Ta6Mo5Co (Immm), neutral C interstitial, 24-atom cell | N12 | DOS within ~0.4 eV of EF 0.646 states/eV per atom
Pt5Rh6Ta (Cmmm) | BEEF-vdW | DOS within ~0.4 eV of EF 1.161 states/eV per atom
Pt8Sr3Zn (Cm), V_Sr^0 (next to 12 Pt and 4 Sr), 36-atom cell | DFT-r2SCAN | DOS within ~0.4 eV of EF 0.483 states/eV per atom
Nb3W9S17ClTe6 (P31m) | r2SCAN+D3(BJ) | DOS within ~0.4 eV of EF 0.226 states/eV per atom
AsCoFe (P31m), Rh_Co, 1 in 9 | DFT (LDA) | DOS within ~0.4 eV of EF 1.008 states/eV per atom | spin polarization around the Fermi energy -58.68 % | M_tot per cell 20.54 μB | maximum spin magnetic moment on a single atom 2.229 μB
A15 trimolybdenum silicide (Pm-3n) | WC | DOS within ~0.4 eV of EF 0.492 states/eV per atom
Ni8N (Fm-3m), Co substituting for Ni (13-fold site), 1 in 32 | DFT-PBEsol | DOS within ~0.4 eV of EF 1.486 states/eV per atom | spin polarization around the Fermi energy -35.19 % | M_tot per cell 10.68 μB | maximum spin magnetic moment on a single atom 1.236 μB
Ta2Zr (Fd-3m), Zr_Ta^0, 24-atom cell | DFT-r2SCAN | DOS within ~0.4 eV of EF 1.770 states/eV per atom